DFT results

Task: estimate the r2SCAN result for the (110) surface plane of tetragonal Ge3NdRh (No. 107).
Answer: surface formation energy 1.1 J m⁻²

Task: estimate the r²SCAN+D4 result for rhombohedral Sb8Te3 (No. 166).
Answer: G-modulus 22 GPa and Young's modulus 55 GPa